First-principles data

When substitutional Au adjacent to substitutional N in diamond cubic elemental silicon (charge -1, spin 1/2, about Cs symmetry, nucleus: Si with 4 Si at 2.36 to 2.37 Å, 5.9 Å from the atom with the most spin, mean of 2 alike) is calculated with DD-PBE0 on HSE06 geometries (remark: the isotropic part lacks core polarization), the isotropic ²⁹Si hyperfine coupling a is -31.5 MHz and the axial ²⁹Si hyperfine coupling b (A∥ = a + 2b) is -4.01 MHz.